* PdSiF₆ (R3̄, no. 148): r2SCAN specific heat cv at 298 K 0.608 kJ/(kg K)
* Y₄C₇ (P2₁/c, no. 14), for T = 600 K: r2SCAN frequency ω at which the normalized cumulative κL of 100 nm grains reaches 50% 75 cm⁻¹, frequency ω at which the normalized cumulative κL of 100 nm grains reaches 90% 171 cm⁻¹